Calculated properties

formula & symmetry & case & method & remark & result \\
\hline
Sr2In7Ge & P-4m2 & neutral Sr interstitial, 30-atom cell, from the pure elements & r2SCAN+SOC & doubtful: it includes the strain energy of another functional's geometry & formation energy 2.70 eV \\
Co3 Fe1 Pd3 & Imm2 & (100) slab, thickness t = 5.3 Å & HSE06 & - & net magnetic moment 1.46 μB/atom \\
CoNiCu6 & R3m & (11-20) surface, 6.2 Å film & PBEsol & - & computed band gap 0.00 eV \\
C1 Co1 Zr1 & P-62m & neutral vacancy on the Co sublattice, 27-atom supercell & HSE06 & - & density of states within about 0.4 eV of the Fermi level 0.173 states/eV per atom; spin polarisation near the Fermi level 17.85 %; net spin moment of the cell 10.07 μB; largest spin moment on one atom 1.606 μB \\
NaH2I & P21/m & sheet, 3 layers & PET-MAD-S 1.6+D3(BJ) (machine-learned potential) & doubtful & cleavage energy 0.13 J/m2 \\
LaGa2 & Fd-3m & Pb substituting for Ga, 25% Pb & N12-SX & - & density of states within about 0.4 eV of the Fermi level 0.404 states/eV per atom \\
Ba1 In1 Rh2 & R-3m & (11-20) slab, thickness t = 11.5 Å & HISS & - & density of states within about 0.2 eV of the Fermi level 0.351 states/eV per atom \\
Ga3 Ti2 Zn1 & P2/m & - & HSE06 & - & density of states within about 0.4 eV of the Fermi level 0.307 states/eV per atom \\